Computed values

At the RPBE level, orthorhombic Fe$_{23}$B$_6$(010) (Cmmm) shows a ΔE$_{ads}$ of undissociated N$_2$ at the RPBE level of -0.44 eV.